DFT results

A Ga atom (bonded to 4 O; 3.98 Å from the defect) at interstitial H (charge -1; as H on metal; nearest metals Ga at 1.7 Å, In at 2.1 Å, Zn at 3.5 Å, Ga at 3.6 Å and Ga at 3.8 Å) in amorphous In-Ga-Zn-O (In:Ga:Zn = 1:2:1) was studied in HSE06 on r2SCAN geometries (remark: such values missed their lab check; a learned potential made the glass; usually not the lowest form at this charge; includes a lasting rearrangement of the glass), where its ⁷¹Ga C_Q equals -18.9 MHz. A Ga atom (bonded to 4 O; 3.35 Å from the defect) at interstitial H (charge -1; as H on metal; nearest metals Zn at 1.6 Å, Zn at 1.7 Å, Ga at 3.3 Å, Zn at 3.4 Å and Zn at 3.5 Å) in amorphous Ga-Zn oxide (Ga:Zn = 1:5) was studied in LAK on r2SCAN geometries (remark: such values missed their lab check; a learned potential made the glass; usually not the lowest form at this charge; includes a lasting rearrangement of the glass), where its ⁷¹Ga C_Q equals 6.7 MHz. Within HSE06 on r2SCAN geometries, a Ga atom (bonded to 5 O; 2.60 Å from the defect) at interstitial H (charge -1; as H on metal; nearest metals In at 1.8 Å, In at 2.3 Å, Ga at 2.4 Å, Ga at 2.6 Å and Ga at 2.9 Å) in amorphous In-Ga-O with In:Ga = 3:1 (remark: such values missed their lab check; a learned potential made the glass; it may ionize in a larger cell; usually not the lowest form at this charge; the sign means little, as η is near 1) is found to have a ⁷¹Ga C_Q of -21.9 MHz. Within r2SCAN, a Ga atom (bonded to 4 O; 3.60 Å from the defect) at interstitial H (charge -1; as a hydroxyl; nearest metals Ga at 2.4 Å, Ga at 2.5 Å, Ga at 2.6 Å, Ga at 2.6 Å and Ga at 2.9 Å) in amorphous Ga-Zn-O with Ga:Zn = 5:1 (remark: such values missed their lab check; a learned potential made the glass; metals trap two of the electrons; includes a lasting rearrangement of the glass) is found to have a ⁷¹Ga C_Q of 18.3 MHz and an electric field gradient asymmetry parameter of 0.73. A Ga atom (bonded to 4 O; 3.56 Å from the defect) at an O vacancy holding one H (charge +1; as H on metal; the missing O was bonded to 3 Ga; nearest metals Ga at 1.8 Å, Ga at 2.1 Å, Ga at 2.4 Å, Ga at 3.2 Å and Ga at 3.5 Å) in amorphous Ga2O3 (a-Ga2O3) was studied in HSE06 on r2SCAN geometries (remark: such values missed their lab check; a learned potential made the glass), where its ⁷¹Ga C_Q equals 17.2 MHz. A Ga atom (bonded to 4 O; 3.87 Å from the defect) at an O vacancy holding two H (charge 0; as two H on metals; the missing O was bonded to 1 In and 2 Ga; nearest metals In at 1.9 Å, Ga at 2.0 Å, Ga at 2.5 Å, Ga at 3.2 Å and Ga at 3.6 Å) in amorphous In-Ga-Zn-O (In:Ga:Zn = 2:3:1) was studied in r2SCAN (remark: such values missed their lab check; a learned potential made the glass; includes a lasting rearrangement of the glass), where its ⁷¹Ga C_Q equals 11.0 MHz and its electric field gradient asymmetry parameter equals 0.76. Within HSE06 on r2SCAN geometries, a Ga atom (bonded to 5 O; 3.96 Å from the defect) (the lower in coupling of 2 such) at an O vacancy (charge +2; the missing O was bonded to 4 In; nearest metals In at 2.2 Å, In at 2.4 Å, In at 2.6 Å, In at 2.7 Å and In at 3.5 Å) in amorphous In-Ga-O with In:Ga = 2:1 (remark: such values missed their lab check; a learned potential made the glass) is found to have a ⁷¹Ga C_Q of -28.9 MHz. A Ga atom (bonded to 5 O; 3.55 Å from the defect) at an O vacancy (charge 0; the missing O was bonded to 4 Zn; nearest metals Zn at 1.5 Å, Zn at 1.6 Å, Zn at 1.9 Å, Zn at 2.2 Å and Zn at 3.1 Å) in amorphous Ga-Zn-O with Ga:Zn = 1:2 was studied in r2SCAN (remark: such values missed their lab check; a learned potential made the glass), where its ⁷¹Ga C_Q equals 22.0 MHz and its electric field gradient asymmetry parameter equals 0.60. Within r2SCAN, a Ga atom (bonded to 4 O; 2.99 Å from the defect) at an O vacancy with one H 2.2 Å away (charge -1; as H on metal; the missing O was bonded to 2 Ga and 2 Zn; the metals nearest to the vacant site are Ga at 1.4 Å, Ga at 1.6 Å, Zn at 2.1 Å, Zn at 2.6 Å and Zn at 2.7 Å) in amorphous Ga-Zn-O with Ga:Zn = 1:1 (remark: such values missed their lab check; a learned potential made the glass; metals trap two of the electrons) is found to have a ⁷¹Ga C_Q of -18.2 MHz and an electric field gradient asymmetry parameter of 0.48. A Ga atom (bonded to 4 O; to 5 O without the defect; 3.56 Å from the defect) at an O vacancy (charge 0; the missing O was bonded to 1 In and 2 Ga; nearest metals In at 1.4 Å, Ga at 1.5 Å, Ga at 2.5 Å, In at 3.4 Å and Ga at 3.6 Å) in amorphous In-Ga-O with In:Ga = 1:5 was studied in r2SCAN (remark: such values missed their lab check; a learned potential made the glass; the sign means little, as η is near 1), where its ⁷¹Ga C_Q equals 11.8 MHz and its electric field gradient asymmetry parameter equals 0.97. Within r2SCAN, a Ga atom (with a share of the trapped electrons; neighbours O at 1.99, 2.05, 2.06 and 2.18 Å; nearest metal Ga at 2.64 Å; 1.58 Å from the defect) at an O vacancy with one H 2.1 Å away (charge -1; as H on metal; the missing O was bonded to 2 Ga and 1 Zn; the metals nearest to the vacant site are Ga at 1.6 Å, Zn at 1.9 Å, Ga at 1.9 Å, Ga at 2.7 Å and Zn at 3.4 Å) in amorphous In-Ga-Zn-O (In:Ga:Zn = 2:1:1) (remark: such values missed their lab check; a learned potential made the glass; it may ionize in a larger cell; metals trap two of the electrons, and in HSE06 such forms are almost never as stable as charge +1) is found to have a ⁷¹Ga C_Q of -14.5 MHz and an electric field gradient asymmetry parameter of 0.53. A Ga atom (bonded to 4 O; 3.79 Å from the defect) at an O vacancy (charge 0; the missing O was bonded to 3 In and 1 Ga; nearest metals Ga at 1.6 Å, In at 1.8 Å, In at 2.6 Å, In at 2.7 Å and Ga at 3.2 Å) in amorphous In-Ga-Zn oxide (In:Ga:Zn = 1:4:1) was studied in HSE06 on r2SCAN geometries (remark: such values missed their lab check; a learned potential made the glass), where its ⁷¹Ga C_Q equals 16.3 MHz. Within r2SCAN, a Ga atom (bonded to 4 O; 3.14 Å from the defect) at an O vacancy (charge +2; the missing O was bonded to 1 In and 2 Ga; nearest metals Ga at 2.0 Å, In at 2.1 Å, In at 2.8 Å, Ga at 3.0 Å and Ga at 3.1 Å) in a-InGaZnO4 model prepared by cooling at 270 K/ps (remark: such values missed their lab check; a learned potential made the glass) is found to have a ⁷¹Ga C_Q of 23.0 MHz and an electric field gradient asymmetry parameter of 0.44. Within LAK on r2SCAN geometries, a Ga atom (bonded to 4 O; 3.11 Å from the defect) at interstitial H (charge +1; as a hydroxyl; nearest metals Ga at 2.4 Å, In at 2.6 Å, In at 2.7 Å, In at 2.9 Å and Ga at 3.1 Å) in amorphous In-Ga-O with In:Ga = 1:2 (remark: such values missed their lab check; a learned potential made the glass) is found to have a ⁷¹Ga C_Q of -24.2 MHz. Within HSE06 on r2SCAN geometries, a Ga atom (with a share of the trapped electrons; neighbours O at 1.84, 1.91 and 2.28 Å; nearest metal Zn at 2.36 Å; 3.2 Å from the defect) at interstitial H (charge -1; as a hydroxyl; nearest metals Ga at 2.4 Å, Zn at 2.5 Å, Zn at 2.6 Å, Zn at 2.6 Å and Ga at 2.7 Å) in amorphous Ga-Zn-O with Ga:Zn = 2:1 (remark: such values missed their lab check; a learned potential made the glass; metals trap two of the electrons; includes a lasting rearrangement of the glass) is found to have a ⁷¹Ga C_Q of 44.2 MHz and an electric field gradient asymmetry parameter of 0.85. A Ga atom (bonded to 5 O; 3.00 Å from the defect) at an O vacancy with one H 2.6 Å away (charge -1; as H on metal; the missing O was bonded to 2 In and 1 Ga; the metals nearest to the vacant site are Ga at 1.6 Å, In at 1.9 Å, In at 2.0 Å, Ga at 3.6 Å and In at 3.7 Å) in amorphous In-Ga-O with In:Ga = 1:1 was studied in HSE06 on r2SCAN geometries (remark: such values missed their lab check; a learned potential made the glass; metals trap two of the electrons, and in HSE06 such forms are almost never as stable as charge +1), where its ⁷¹Ga C_Q equals 10.9 MHz. A Ga atom (bonded to 4 O; 3.00 Å from the defect) at interstitial H (charge +1; as a hydroxyl; nearest metals Zn at 2.4 Å, In at 2.6 Å, In at 2.7 Å, Zn at 2.9 Å and Zn at 3.0 Å) in amorphous In-Ga-Zn-O (In:Ga:Zn = 1:1:2) was studied in LAK on r2SCAN geometries (remark: such values missed their lab check; a learned potential made the glass), where its ⁷¹Ga C_Q equals -16.1 MHz. Within LAK on r2SCAN geometries, a Ga atom (neighbours O at 1.85, 1.89, 1.97 and 2.18 Å; H at 1.67 Å; nearest metal In at 3.05 Å; 1.67 Å from the defect) at an O vacancy holding one H (charge +1; as H on metal; the missing O was bonded to 1 In, 1 Ga and 1 Zn; nearest metals Ga at 1.7 Å, In at 2.0 Å, Zn at 3.2 Å, Ga at 3.2 Å and In at 3.7 Å) in amorphous In-Ga-Zn-O (In:Ga:Zn = 3:2:1) (remark: such values missed their lab check; a learned potential made the glass; includes a lasting rearrangement of the glass) is found to have a ⁷¹Ga C_Q of 13.0 MHz and an electric field gradient asymmetry parameter of 0.76.